Nb₁₄WMn (P4/mmm) by r2SCAN meta-GGA → slope of ln(magnetic moment) vs. ln(volume) 1.26, bulk modulus 171 GPa